DFT results

Calculations on the Va_{O}–Lu_{Hf} complex in m-hafnium(IV) oxide (charge 0, spin 1/2, on the O site with 3 Hf at a mean 2.08 Å, about C1 symmetry, nucleus: O with 3 Hf at 2.05 to 2.11 Å, 2.11 Å from the atom with the most spin) with HSE06 yield a ¹⁷O principal hyperfine coupling constant (smallest in magnitude) of -2.06 MHz, a ¹⁷O A-tensor eigenvalue of intermediate magnitude of -2.52 MHz, an oxygen-17 hyperfine interaction tensor eigenvalue farthest from zero of -11.9 MHz and an A_iso^core(¹⁷O) of 1.44 MHz.